Simulation summary

Compound  Space group  Case  Functional  Remark  Result
VCr3Pt12  No. 229  -  DFT-r2SCAN  -  orbital moment m_orb of the most strongly magnetic element 0.109 μB; alloy formation enthalpy from the Pm-3m parent compounds VPt3 and CrPt3 -14.62 meV/atom; Poisson's ratio (Voigt–Reuss–Hill average) 0.310; v_L (polycrystal) 4.628 km/s; shear sound speed (polycrystalline) 2.429 km/s; elastic-constant Debye temperature T_D 329.6 K
FeNiTe  No. 164  nanosheet, 2 layers thick  r2SCAN+rVV10  doubtful  orbital moment m_orb of the most strongly magnetic element 0.054 μB